{"compound": "amorphous In-Zn mixed oxide with a molar In-to-Zn ratio of 1:1", "system": "In atom (neighbours O at 2.09, 2.13, 2.13, 2.17 and 2.24 Å; nearest metal Zn at 2.89 Å), defect-free, quenched sample 7", "method": "r2SCAN", "remark": "not checked against measurements; a learned potential made the glass", "In 1s binding energy shift without final-state effects, relative to the In average in the defect-free film [eV]": -0.28}
{"compound": "amorphous In-Zn mixed oxide with a molar In-to-Zn ratio of 2:1", "system": "In atom (bonded to 6 O; 2.49 Å from the defect) at interstitial H (charge -1; as a hydroxyl; nearest metals Zn at 2.5 Å, In at 2.5 Å, Zn at 2.5 Å, In at 2.9 Å and Zn at 3.1 Å)", "method": "r2SCAN", "remark": "not checked against measurements; a learned potential made the glass; it may ionize in a larger cell; metals trap two of the electrons, and in HSE06 such forms are almost never as stable as charge +1; without the cell's charged background, about 0.2 eV higher per unit of positive charge; with the core hole its sign may differ", "In 1s binding energy shift without final-state effects, relative to the In average in the defect-free film [eV]": -0.30, "change in the atom's initial-state In 1s binding energy on introducing the defect [eV]": 0.14}
{"compound": "amorphous phase of In-Ga-Zn-O with 4:1:1 cation stoichiometry", "system": "In atom (bonded to 6 O; 3.84 Å from the defect) at an O vacancy holding one H (charge +1; as H on metal; the missing O was bonded to 4 In; nearest metals In at 2.1 Å, In at 2.2 Å, In at 2.3 Å, In at 2.8 Å and In at 3.8 Å)", "method": "r2SCAN", "remark": "not checked against measurements; a learned potential made the glass; without the cell's charged background, about 0.2 eV higher per unit of positive charge; with the core hole its sign may differ", "In 1s binding energy shift without final-state effects, relative to the In average in the defect-free film [eV]": -0.13, "change in the atom's initial-state In 1s binding energy on introducing the defect [eV]": 0.14}
{"compound": "amorphous In-Ga mixed oxide with a molar In-to-Ga ratio of 1:2", "system": "In atom (bonded to 5 O; 3.35 Å from the defect) at an O vacancy (charge 0; the missing O was bonded to 2 Ga; nearest metals Ga at 1.6 Å, Ga at 1.7 Å, Ga at 2.6 Å, In at 3.3 Å and In at 3.5 Å)", "method": "r2SCAN", "remark": "not checked against measurements; a learned potential made the glass; with the core hole its sign may differ", "In 1s binding energy shift without final-state effects, relative to the In average in the defect-free film [eV]": 0.33, "change in the atom's initial-state In 1s binding energy on introducing the defect [eV]": -0.08}
{"compound": "amorphous phase of In-Ga-Zn-O with 10:1:1 cation stoichiometry", "system": "In atom (bonded to 5 O; to 6 O without the defect; 3.21 Å from the defect) at interstitial H (charge -1; as H on metal; nearest metals In at 1.8 Å, In at 2.8 Å, Zn at 2.9 Å, Ga at 3.2 Å and In at 3.2 Å)", "method": "r2SCAN", "remark": "not checked against measurements; a learned potential made the glass; usually not the lowest form at this charge; includes a lasting rearrangement of the glass; without the cell's charged background, about 0.2 eV higher per unit of positive charge; with the core hole its sign may differ", "In 1s binding energy shift without final-state effects, relative to the In average in the defect-free film [eV]": 0.43, "change in the atom's initial-state In 1s binding energy on introducing the defect [eV]": 0.27}
{"compound": "amorphous In-Ga mixed oxide with a molar In-to-Ga ratio of 2:1", "system": "In atom (bonded to 6 O; 3.66 Å from the defect) at an O vacancy holding one H (charge +1; as H on metal; the missing O was bonded to 2 In and 1 Ga; nearest metals Ga at 1.9 Å, In at 2.1 Å, In at 2.7 Å, In at 3.3 Å and In at 3.5 Å)", "method": "r2SCAN", "remark": "not checked against measurements; a learned potential made the glass; without the cell's charged background, about 0.2 eV higher per unit of positive charge; with the core hole its sign may differ", "In 1s binding energy shift without final-state effects, relative to the In average in the defect-free film [eV]": -0.04, "change in the atom's initial-state In 1s binding energy on introducing the defect [eV]": 0.06}
{"compound": "amorphous In-Ga mixed oxide with a molar In-to-Ga ratio of 3:1", "system": "In atom (bonded to 5 O; 3.83 Å from the defect) at an O vacancy (charge +2; the missing O was bonded to 3 In and 1 Ga; nearest metals Ga at 2.0 Å, In at 2.3 Å, In at 2.7 Å, In at 2.8 Å and In at 3.1 Å)", "method": "r2SCAN", "remark": "not checked against measurements; a learned potential made the glass; without the cell's charged background, about 0.2 eV higher per unit of positive charge; with the core hole its sign may differ", "In 1s binding energy shift without final-state effects, relative to the In average in the defect-free film [eV]": 0.66, "change in the atom's initial-state In 1s binding energy on introducing the defect [eV]": 0.27}
{"compound": "amorphous phase of In-Ga-Zn-O with 3:2:1 cation stoichiometry", "system": "In atom (bonded to 6 O; 3.47 Å from the defect) at interstitial H (charge -1; as H on metal; nearest metals In at 1.8 Å, Ga at 2.4 Å, Ga at 2.9 Å, In at 2.9 Å and Zn at 3.0 Å)", "method": "r2SCAN", "remark": "not checked against measurements; a learned potential made the glass; usually not the lowest form at this charge; without the cell's charged background, about 0.2 eV higher per unit of positive charge; with the core hole its sign may differ", "In 1s binding energy shift without final-state effects, relative to the In average in the defect-free film [eV]": -0.11, "change in the atom's initial-state In 1s binding energy on introducing the defect [eV]": -0.02}
{"compound": "amorphous phase of In-Ga-Zn-O with 5:1:6 cation stoichiometry", "system": "In atom (bonded to 5 O; to 6 O without the defect; 3.06 Å from the defect) at interstitial H (charge -1; as H on metal; nearest metals In at 1.9 Å, In at 2.1 Å, Zn at 2.7 Å, Zn at 2.9 Å and In at 3.1 Å)", "method": "r2SCAN", "remark": "not checked against measurements; a learned potential made the glass; usually not the lowest form at this charge; without the cell's charged background, about 0.2 eV higher per unit of positive charge; with the core hole its sign may differ", "In 1s binding energy shift without final-state effects, relative to the In average in the defect-free film [eV]": 0.23, "change in the atom's initial-state In 1s binding energy on introducing the defect [eV]": 0.37}
{"compound": "amorphous In-Ga-Zn oxide (In:Ga:Zn = 2:1:3)", "system": "In atom (bonded to 6 O; 2.18 Å from the defect) at an O vacancy with one H 3.7 Å away (charge +1; as H on metal; the missing O was bonded to 3 In and 2 Zn; the metals nearest to the vacant site are Zn at 2.2 Å, In at 2.2 Å, In at 2.3 Å, In at 2.5 Å and Zn at 2.5 Å)", "method": "r2SCAN", "remark": "not checked against measurements; a learned potential made the glass; without the cell's charged background, about 0.2 eV higher per unit of positive charge; with the core hole its sign may differ", "In 1s binding energy shift without final-state effects, relative to the In average in the defect-free film [eV]": -0.47, "change in the atom's initial-state In 1s binding energy on introducing the defect [eV]": -0.28}
{"compound": "amorphous In-Ga-Zn oxide (In:Ga:Zn = 5:1:3)", "system": "In atom (bonded to 5 O; 3.94 Å from the defect) at an O vacancy holding one H (charge -1; as H on metal; the missing O was bonded to 4 In; nearest metals In at 1.8 Å, In at 1.9 Å, In at 2.1 Å, In at 2.8 Å and Ga at 3.7 Å)", "method": "r2SCAN", "remark": "not checked against measurements; a learned potential made the glass; it may ionize in a larger cell; metals trap two of the electrons, and in HSE06 such forms are almost never as stable as charge +1; without the cell's charged background, about 0.2 eV higher per unit of positive charge; with the core hole its sign may differ", "In 1s binding energy shift without final-state effects, relative to the In average in the defect-free film [eV]": 0.17, "change in the atom's initial-state In 1s binding energy on introducing the defect [eV]": 0.14}
{"compound": "amorphous phase of In-Ga-Zn-O with 2:1:2 cation stoichiometry", "system": "In atom (bonded to 5 O; to 6 O without the defect; 2.35 Å from the defect) at an O vacancy (charge +2; the missing O was bonded to 3 In; nearest metals In at 2.3 Å, In at 2.4 Å, In at 2.5 Å, Zn at 3.2 Å and In at 3.4 Å)", "method": "r2SCAN", "remark": "not checked against measurements; a learned potential made the glass; includes a lasting rearrangement of the glass; without the cell's charged background, about 0.2 eV higher per unit of positive charge; with the core hole its sign may differ", "In 1s binding energy shift without final-state effects, relative to the In average in the defect-free film [eV]": 0.58, "change in the atom's initial-state In 1s binding energy on introducing the defect [eV]": 0.30}
{"compound": "amorphous In-Zn mixed oxide with a molar In-to-Zn ratio of 5:1", "system": "In atom (bonded to 5 O; 2.35 Å from the defect) at an O vacancy (charge +2; the missing O was bonded to 3 In; nearest metals In at 2.3 Å, In at 2.5 Å, In at 2.8 Å, In at 3.2 Å and In at 3.2 Å)", "method": "r2SCAN", "remark": "not checked against measurements; a learned potential made the glass; without the cell's charged background, about 0.2 eV higher per unit of positive charge; with the core hole its sign may differ", "In 1s binding energy shift without final-state effects, relative to the In average in the defect-free film [eV]": 0.54, "change in the atom's initial-state In 1s binding energy on introducing the defect [eV]": 0.33}
{"compound": "amorphous In-Ga mixed oxide with a molar In-to-Ga ratio of 1:5", "system": "In atom (bonded to 6 O; 3.60 Å from the defect) at an O vacancy (charge +2; the missing O was bonded to 1 In and 2 Ga; nearest metals Ga at 2.1 Å, In at 2.3 Å, Ga at 3.1 Å, Ga at 3.5 Å and In at 3.6 Å)", "method": "r2SCAN", "remark": "not checked against measurements; a learned potential made the glass; without the cell's charged background, about 0.2 eV higher per unit of positive charge; with the core hole its sign may differ", "In 1s binding energy shift without final-state effects, relative to the In average in the defect-free film [eV]": -0.39, "change in the atom's initial-state In 1s binding energy on introducing the defect [eV]": 0.05}